Simulation summary

| compound | symmetry | system | functional | result |
|---|---|---|---|---|
| cesium silver cadmium telluride (CsAgCdTe2) | Pnma | (111) face | r2SCAN+rVV10 | surface energy 0.4 J/m² |
| barium scandium oxide (Ba2Sc2O5) | Pbam | - | r2SCAN | magnetic moment 0.0 μB per atom |
| strontium copper tantalum oxide (Sr2CuTaO6) | C2/m | - | r2SCAN+U | density 7.02 g/cm³; energy above competing phases 25 meV/atom |
| GaBP2 | P-4m2 | - | r2SCAN | formation energy -0.3 eV per atom |
| Fe2NiH | P-3m1 | - | r2SCAN | density 7.87 g/cm³; energy above competing phases 95 meV/atom; cohesive energy 4.04 eV/atom; states at Fermi level 0.53 per eV per atom |
| thallium magnesium selenide (Tl2MgSe2) | R-3m | (0001) face | r2SCAN+rVV10 | surface energy 0.1 J/m² |
| potassium tantalum oxide (KTaO3) | Pm-3m | - | G₀W₀@r2SCAN, with spin-orbit coupling where it matters, at 300 K | density-of-states mass of the electrons by G0W0 0.76 mₑ |
| zirconium nitride (Zr7N6) | R-3 | - | r2SCAN | magnetic moment 0.0 μB per atom |
| barium niobium oxide (Ba2Nb5O9) | P4/mmm | spin-orbit: if heavy | r2SCAN | phonon-limited resistivity at 300 K along the best direction in r2SCAN, with any correction for spin-orbit coupling 17.02 μΩ cm; ratio of the highest to the lowest resistivity by direction in r2SCAN, with any correction for spin-orbit coupling 6.42; phonon-limited resistivity at 77 K by Ziman's formula 1.65 μΩ cm; rise of the phonon-limited resistivity with temperature at 300 K in r2SCAN, with any correction for spin-orbit coupling 0.450 % per K; Drude lifetime of the electrons at 300 K in r2SCAN, with any correction for spin-orbit coupling 21.8 fs; plasma energy in r2SCAN, with any correction for spin-orbit coupling 3.08 eV |
| Na2ZnPbSn4 intermetallic | Cc | - | r2SCAN's bands fitted to HSE06's (with spin-orbit coupling) | band gap of the bands used, in HSE06 with spin-orbit coupling 0.32 eV |
| ordered Sc0.5Al0.5N | Pna21 | - | r2SCAN | density 3.42 g/cm³; energy above competing phases 177 meV/atom; cohesive energy 6.03 eV/atom |
| BaAg9 intermetallic | C2/m | - | PBEsol | density 8.36 g/cm³; energy above competing phases 114 meV/atom; states at Fermi level 0.34 per eV per atom |
| Ba2BiTaO6 | R-3 | - | r2SCAN | magnetic moment 0.0 μB per atom |
| WMo7O24 | Cm | - | r2SCAN+U | volume 13 Å³ per atom |
| gadolinium tungsten molybdenum oxide (Gd8W9Mo3O48) | R3 | - | HSE06 | volume 23 Å³ per atom |
| Cu2(NH3)4SO4 | I-42d | - | r2SCAN+U | bulk modulus 27 GPa |